* amorphous InGaZnO$_4$ surface carrying 6.9 × 10¹⁴ OH/cm², band of the bend of OH bonded to Ga and In (the higher in wavenumber of 2 such; one mode per cell) at the reacting site before the step O-SiH3* + H2O → O-SiH2(OH)* + H2 (earlier: SiH3(NiPr2) binds at O-H and loses NiPr2 as HNiPr2), 1.2 nm² cell: GGA-PBEsol (remark: not checked against measurements; one small patch, and a learned potential made the glass) absolute IR intensity A per cell (E-field perpendicular to the surface) 4.2 km/mol
* β-Ga$_2$O$_3$, Be$_{\mathrm{Ga}}$ center, charge +1, spin 1, on the Ga site with 4 O at a mean 1.84 Å, about C1 symmetry, nucleus: Ga with 6 O at 1.91 to 2.13 Å, 4.25 Å from the atom with the most spin: DD-PBE0 on HSE06 geometries (remark: a lower, rearranged state exists; the isotropic part lacks core polarization) Fermi contact term for ⁶⁹Ga -15.7 MHz, axial hyperfine coupling constant b of ⁶⁹Ga (with A∥ = a + 2b) -0.17 MHz
* aqueous reaction of the H$_2$PO$_4$⁻ ion with Ti(OH)$_3$-NHTi(OH)$_3$ (a model cluster for the oxidised surface of titanium nitride) that breaks the Ti–N bond, 3 further explicit waters, etchant at 1 mol/L, a path on which the metal first binds the new group: B3LYP-D4/C-PCM (remark: this method missed its lab check; a lower path may exist; another path, with a much lower barrier, may be taken instead; the metal has fewer neighbors than in many solids, so may react far more easily than its film; the metal may hold too few waters; ωB97M-V's barriers on metals are below measured ones; forms with a further bridge, which can be much lower, were left out) rise in G at 25 °C evaluated between the same two points as the ωB97M-V barrier 32.7 kJ mol⁻¹
* Si vacancy with added H near the interface of pseudomorphic Si0.75Ge0.25 on Si(001), 3.4 Å into the Si from interface 1: HSE (remark: one site in one model; one charge is only metastable; this method missed its lab check) +1/0 trap level above the Si$_{0.75}$Ge$_{0.25}$ valence band edge -0.09 eV, -1/-2 trap level above the Si$_{0.75}$Ge$_{0.25}$ valence band edge 0.95 eV
* amorphous Ga-Zn mixed oxide with a molar Ga-to-Zn ratio of 1:2, O atom (bonded to 3 Zn; 3.10 Å from the defect) at an O vacancy (charge 0; the missing O was bonded to 1 Ga and 3 Zn; nearest metals Zn at 1.4 Å, Zn at 1.8 Å, Zn at 1.8 Å, Ga at 3.2 Å and Zn at 3.2 Å): r²SCAN (remark: such values missed their lab check; a learned potential made the glass; includes a lasting rearrangement of the glass) nuclear quadrupole coupling constant C_Q of ¹⁷O 4.82 MHz, quadrupolar asymmetry 0.25
* otherwise H-covered Si(001)-2×1, band of the umbrella of SiH3 bonded to C (one mode per cell) at the reacting site after the step Si2H6(g) → SiH3* + SiH3* (at the two atoms of one dimer (bare Si and bare C)), 2.4 nm² cell: GGA-PBEsol (remark: not checked against measurements; the product may have lower forms) absolute IR intensity A per cell (E-field perpendicular to the surface) 48 km/mol
* amorphous phase of In-Ga-Zn-O with 3:1:2 cation stoichiometry, Ga atom (bonded to 4 O; 3.57 Å from the defect) at an O vacancy holding one H (charge -1; as H on metal; the missing O was bonded to 1 In and 3 Zn; nearest metals Zn at 1.7 Å, Zn at 1.9 Å, In at 2.0 Å, Zn at 2.1 Å and Zn at 3.3 Å): LAK on r²SCAN geometries (remark: such values missed their lab check; a learned potential made the glass; it may ionize in a larger cell; metals trap two of the electrons, and in HSE06 such forms are almost never as stable as charge +1) ⁷¹Ga C_Q 15.5 MHz
* W$_2$N (I4$_1$/amd), isolated 0.43 nm thick (100) slab, 2 atomic layers, 300 K, current along [010]: RPBE on rescaled r²SCAN geometries (remark: not checked against measurements) G$_{ball}$/W 6.39 G₀/nm, ballistic conductance per unit cross-sectional area 1.14 ×10¹⁵ S/m², Sharvin conductance per unit area relative to the bulk value 1.29, conductivity relative to bulk at the same constant relaxation time 1.18
* the aqueous equilibrium [TiO(H2O)5]²⁺ + C6H6O ⇌ [Ti(C6H5O)(OH)(H2O)4]²⁺ + H2O, ligand, in any protonation state: phenolate: PBE0-D3(BJ)/SMD//B3LYP-D4 with 12 explicit outer waters (remark: not checked against measurements, and ωB97M-V/SMD's mean absolute error on binding constants is 2.5 log units) logarithmic equilibrium constant log K at 25 °C 2.9
* GaP, Y$_{\mathrm{Ga}}$ center, charge 0: r²SCAN mean Bader charge on 4 P atoms at 2.6 Å from the defect centre -1.05 e, mean Bader charge on 11 Ga atoms at 3.9 Å from the defect centre 0.79 e, mean Bader charge on 4 P atoms at 4.5 Å from the defect centre -0.80 e, Bader charge on a single Ga atom at 5.4 Å from the defect centre 0.80 e
* AlRh (Pm-3m), Ca$_{\mathrm{Rh}}$ center: r²SCAN (remark: not checked against measurements; may not be converged with the cell's size) heat of solution of calcium (references: bulk Ca and bulk Rh) 4.36 eV
* the reaction Rh(C2H4)2(Cp)* → Rh(cyclo[CCHCHCHCH])(C2H4)2* + H* on Rh(211) precovered with 7.9 O per nm², 1.78 nm² cell: harmonic transition-state theory on rev-vdW-DF2 (remark: this method missed its lab check on clean surfaces' barriers; the layer rearranges into a higher form than its reference, and a lower one may exist; an adsorbate's ring lies on the surface, and has nearly left its metal; an adsorbed state may be short-lived; the barrier may be too high, as the path starts above the reactants' lowest state; may be too fast, as any rise to the separated fragments isn't counted) log10 of the rate constant of the forward reaction in s⁻¹ at 200 °C 3.7, log10 of the rate constant of the forward reaction in s⁻¹ at 300 °C 5.4, log10 of the rate constant of the forward reaction in s⁻¹ at 400 °C 6.5
* a Ge dangling bond (backed by two O and one Ge) near the interface of GeO2 on Ge(001) (model 2), 1.1 Å into the amorphous GeO2 from interface 1, total charge 0, reaction: Ge-H → H in one of that atom's back bonds: r²SCAN (remark: one path at one site in one model; the bonds that change differ from those named; only H's modes are counted; not checked against measurements) ZPE correction to the forward barrier (H) -0.051 eV, ZPE correction to E$_a$,fwd with D in place of H -0.036 eV, ZPVE correction to the reverse reaction barrier with H -0.032 eV, zero-point vibrational energy correction to the reverse activation barrier, deuterium isotope -0.022 eV, ZPE correction to the reaction energy (H) -0.020 eV, ZPE(final state) − ZPE(initial state), D isotope -0.014 eV
* AlH$_2$(acac)(a) → AlH$_2$(a) + acac(a) on platinum(111), acac: acetylacetonate: harmonic transition-state theory on rev-vdW-DF2 (remark: this method missed its lab check on barriers; the path may rise further; only an estimate, as no saddle converged; further bonds break past the saddle) log10 of the rate constant of the forward reaction in s⁻¹ at 200 °C 11.7, log10 of the rate constant of the forward reaction in s⁻¹ at 300 °C 11.8, log10 of the rate constant of the forward reaction in s⁻¹ at 400 °C 11.9, log10 of the reactive uptake coefficient per gas-surface collision at T = 300 °C -4.2
* wurtzite GaN (P63mc), In on Ga's site next to interstitial Be, charge +2, atom: In with 4 N at 2.09 to 2.21 Å, part of the defect: HSE06 ΔSCF on r²SCAN geometries (remark: such values missed their lab check, which had only other elements) In 3d core-level shift with respect to In_Ga in the 0 charge state 1.05 eV
* sinoite (Si$_2$N$_2$O), vanadium incorporated on the Si sublattice, charge -1, spin 1, about C1 symmetry, nucleus: V with 1 O at 1.81 Å and 3 N at 1.92 to 1.95 Å, part of the defect and with the most spin: DD-PBE0 on HSE06 geometries (remark: not checked against measurements) ⁵¹V quadrupolar coupling constant 1.26 MHz
* ZrHfO$_4$ (P-1), Co$_{\mathrm{i}}$ center, an ordered alloy, with the pure elements as reservoirs: r²SCAN with HSE06 band edges (remark: a lower state may be missing; not checked against measurements) formation energy for E$_F$ in the middle of the band gap 1.74 eV, defect charge state q (E$_F$ at midgap) 2 e
* the gas-phase oxidative addition TaHCp2 + GeH4 → TaH2(GeH3)Cp2: r²SCAN-D4//ωB97X-D3(BJ) (remark: the same calculation in ωB97M-V missed its lab check on transition metals' reaction enthalpies; strong spin-orbit coupling is left out) ΔH$_r$(T = 298 K) -151.5 kJ mol⁻¹
* a perfect crystal of fcc Ir, pulled normal to (210) at 0 K with the lateral lattice held and no shear, in its smallest cell, which allows no slip, tension positive: GGA-PBEsol normal stress at 0% strain -0.2 GPa, normal stress at 3% strain 18.1 GPa, normal stress at 6% strain 31.7 GPa, normal stress at 9% strain 41.2 GPa, normal stress at 12% strain 47.1 GPa, normal stress at 15% strain 49.8 GPa
* Si$_3$H$_8$* → SiH$_3$SiH$_2$* + SiH$_3$* step on MnP-type RhSi(011) (setting b < a < c) with Si termination and 12.6 Si atoms nm⁻² of precoverage, 1.58 nm² cell: rev-vdW-DF2 (remark: not checked against measurements; the search may have missed a lower arrangement of the layer) reaction energy at infinite separation of the adsorbed species -0.99 eV
* hydrolytic cleavage of the silicon–oxygen bond of the SiO$_2$ model compound SiF$_3$-OSi(OH)$_3$ by H2O in an aqueous medium, 1 further explicit water, in pure water, associative path: B3LYP-D4/C-PCM (remark: this method missed its lab check; the vibrations don't confirm a saddle) rise in G at 25 °C evaluated between the same two points as the ωB97M-V barrier 47.9 kJ mol⁻¹
* thermal ALD of Al3Sc on Al/Sc-terminated Al3Sc(111) from ScCp2Cl, then AlCl3, then H2, doses: 10 Pa for 2 s then 100 Pa for 10 s then 100 Pa for 10 s, with 5 s purges: a mean-field microkinetic model on r²SCAN+rVV10//rev-vdW-DF2 (worse than guessing on published processes) (remark: this model missed its lab check; the model has no sink for the precursor's carbon, so any that stays limits growth; saturation is unsure, as dense layers rebuild the surface; no growth of Al3Sc, with solid ScCl3 favoured; that may be false, as this functional puts deposition too far uphill) net number of Al atoms deposited per unit area per cycle at 100 °C 0.00 atoms/nm², net number of Sc atoms deposited per unit area per cycle at 100 °C 0.00 atoms/nm²
* amorphous In-Ga-Zn oxide (In:Ga:Zn = 1:4:1), O atom (bonded to 1 In and 2 Ga at 1.84 to 2.24 Å), defect-free, quenched sample 8: r²SCAN (remark: such values missed their lab check; a learned potential made the glass) nuclear quadrupole coupling constant C_Q of ¹⁷O 4.15 MHz, quadrupolar asymmetry 0.24
* rutile (TiO$_2$), Mg$_{\mathrm{Ti}}$-Al$_{\mathrm{Ti}}$ complex, charge 0, spin 1/2, about C1 symmetry: HSE (remark: a lower, rearranged state exists) combined contribution of all aluminum atoms to the net spin magnetisation 0.00 electrons, combined contribution of all magnesium atoms to the net spin magnetisation 0.01 electrons, combined contribution of all oxygen atoms to the net spin magnetisation 1.01 electrons, combined contribution of all titanium atoms to the net spin magnetisation -0.02 electrons